Calculated properties

Calculations on the reaction RuO4 → RuO3* + O* at a full inhibitor layer of butylphosphonic acid (bound by BuPO3H2 → PC4H10O3* + ½ H2; 5.7 per nm²) on bare Ru(0001) surface (1.57 nm² supercell, gas pressure 10 Pa) with transition-state theory on rev-vdW-DF2//r2SCAN+rVV10 (remark: not checked against measurements; each molecule is taken to wait as the bound ion; from a constrained structure, not a true saddle; includes a rearrangement of the surface; other bonds change too; the adsorbed precursor is ionized, so this holds only at about one per cell; the inhibitors move aside, over an unknown barrier; the reference layer relaxed to a lower form; the top may be a constrained point on the way into the layer; with estimated vibrations) yield a log10 of the site-normalized net reaction rate in s⁻¹ at 150 °C, with competing channels neglected of -21.5, a log10 of the site-normalized net reaction rate in s⁻¹ at 250 °C, with competing channels neglected of -17.2 and a log10 of the site-normalized net reaction rate in s⁻¹ at 350 °C, with competing channels neglected of -14.3.
Calculations on the reaction [C4H10O3P]* + Mo(PhEt)2 → [C4H10O3P]Mo(PhEt)* + PhEt (Mo(PhEt)2 = bis(ethylbenzene)molybdenum) at a full inhibitor layer of butylphosphonic acid (bound by BuPO3H2 + OH* → PC4H10O3* + H2O; 3.4 per nm²), less one molecule per cell, on a-SiO2 (4.1 OH/nm²) (1.45 nm² supercell, gas pressure 10 Pa) with transition-state theory on optB88-vdW//r2SCAN+rVV10 (remark: not checked against measurements; no saddle was found; one patch of a glass that a learned potential made; the products lie above the transition state; the slab has a lower form; with estimated vibrations) yield a log10 of the site-normalized net reaction rate in s⁻¹ at 150 °C, with competing channels neglected of -25.3, a log10 of the site-normalized net reaction rate in s⁻¹ at 250 °C, with competing channels neglected of -19.9 and a log10 of the site-normalized net reaction rate in s⁻¹ at 350 °C, with competing channels neglected of -16.5.
Calculations on the reaction O-H* + Si(nPr)Cl3 → O-Si(nPr)Cl2* + HCl (Si(nPr)Cl3 = trichloro(propyl)silane) on a-Al2O3 (7.2 OH/nm²) (1.11 nm² supercell, gas pressure 10 Pa) with transition-state theory on ωB97M-V//r2SCAN+rVV10 (remark: r2SCAN+rVV10 missed its lab check on sticking probabilities; includes a surface proton's move; one patch of a glass that a learned potential made; other bonds change too; the slab has a lower form) yield a log10 of the site-normalized net reaction rate in s⁻¹ at 150 °C, with competing channels neglected of 4.3, a log10 of the site-normalized net reaction rate in s⁻¹ at 250 °C, with competing channels neglected of 4.2, a log10 of the site-normalized net reaction rate in s⁻¹ at 350 °C, with competing channels neglected of 3.8 and a log10 of the site-normalized net reaction rate in s⁻¹ at 450 °C, with competing channels neglected of 3.1.
Calculations on the reaction [C2F3O2]* + HfCl4 → Cl* + [C2F3O2]HfCl3 at a full inhibitor layer of CF3COOH (bound by CF3COOH + NH2* → C2O2F3* + NH3; 3.4 per nm²), less one molecule per cell, on amorphous Si3N4 with 4.3 NH2 and 4.3 NH per nm² (1.16 nm² cell, gas at 10 Pa) with transition-state theory on rev-vdW-DF2//r2SCAN+rVV10 (remark: not checked against measurements; its edge-sharing tetrahedra may be unusually reactive; one patch of a glass that a learned potential made; the slab has a lower form; with estimated vibrations) yield a log10 of the site-normalized net reaction rate in s⁻¹ at 150 °C, with competing channels neglected of -14.0, a log10 of the site-normalized net reaction rate in s⁻¹ at 250 °C, with competing channels neglected of -11.6 and a log10 of the site-normalized net reaction rate in s⁻¹ at 350 °C, with competing channels neglected of -9.9.
Calculations on the reaction Ru(EtCp)2 → C14H17Ru* + H* (by C-H scission; Ru(EtCp)2 = bis(ethylcyclopentadienyl)ruthenium) at a full inhibitor layer of ethanol (bound by EtOH → C2H5O* + ½ H2; 6.7 per nm²), less one molecule per cell, on bare W(110) surface (1.48 nm² supercell, gas pressure 10 Pa) with transition-state theory on optB88-vdW//r2SCAN+rVV10 (remark: not checked against measurements; assumes that the H is carried off; the reference layer relaxed to a lower form; with estimated vibrations) yield a log10 of the site-normalized net reaction rate in s⁻¹ at 150 °C, with competing channels neglected of -9.6, a log10 of the site-normalized net reaction rate in s⁻¹ at 250 °C, with competing channels neglected of -8.1 and a log10 of the site-normalized net reaction rate in s⁻¹ at 350 °C, with competing channels neglected of -7.1.
With transition-state theory on rev-vdW-DF2//r2SCAN+rVV10, we obtain for the reaction HfCl4 → HfCl3* + Cl* at a full inhibitor layer of butylphosphonic acid (bound by BuPO3H2 + OH* → PC4H10O3* + H2O; 3.3 per nm²) on a-HfO2 (6.7 OH/nm²) (1.19 nm² supercell, gas pressure 10 Pa) (remark: not checked against measurements; a lower path may exist; from a constrained structure, not a true saddle; one patch of a glass that a learned potential made; the product can fall back, so it assumes a further step that takes 1 s; the top may be a constrained point on the way into the layer; with estimated vibrations) a log10 of the site-normalized net reaction rate in s⁻¹ at 150 °C, with competing channels neglected of -3.2, a log10 of the site-normalized net reaction rate in s⁻¹ at 250 °C, with competing channels neglected of -5.1 and a log10 of the site-normalized net reaction rate in s⁻¹ at 350 °C, with competing channels neglected of -6.5.
With transition-state theory on r2SCAN+rVV10, we obtain for the reaction Ru(tmm)(CO)3 → Ru(tmm)(CO)2* + CO* (Ru(tmm)(CO)3 = tricarbonyl(trimethylenemethane)ruthenium) at a full inhibitor layer of 1,3-dimethylimidazol-2-ylidene (bound by IMe → C5H7N2* + ½ H2; 3.4 per nm²) on bare Cu(111) surface (1.48 nm² supercell, gas pressure 10 Pa) (remark: not checked against measurements; an unconfirmed saddle; with estimated vibrations) a log10 of the site-normalized net reaction rate in s⁻¹ at 150 °C, with competing channels neglected of -15.7, a log10 of the site-normalized net reaction rate in s⁻¹ at 250 °C, with competing channels neglected of -12.9 and a log10 of the site-normalized net reaction rate in s⁻¹ at 350 °C, with competing channels neglected of -11.2.
With transition-state theory on rev-vdW-DF2//r2SCAN+rVV10, we obtain for the reaction RuCp2 → C10H9Ru* + H* (by C-H scission, with the H going to the surface's N; RuCp2 = bis(cyclopentadienyl)ruthenium) at a full inhibitor layer of acetic acid (bound by AcOH → C2H3O2* + ½ H2; 5.6 per nm²), less one molecule per cell, on bare TiN(100) slab (1.78 nm² supercell, gas pressure 10 Pa) (remark: not checked against measurements; the product can fall back, so it assumes a further step that takes 1 s; with estimated vibrations) a log10 of the site-normalized net reaction rate in s⁻¹ at 150 °C, with competing channels neglected of -21.1, a log10 of the site-normalized net reaction rate in s⁻¹ at 250 °C, with competing channels neglected of -19.4 and a log10 of the site-normalized net reaction rate in s⁻¹ at 350 °C, with competing channels neglected of -18.2.